First-principles data

We ran BKS (force field) on β-quartz SiO2 and found that its E − E(C2/c) is 58.44 meV per atom. When ilmenite-type LiTaO3 is calculated with GGA-PBEsol (remark: doubtful: it includes the strain energy of another functional's geometry), the E − E(C2/c) is -10.24 meV per atom.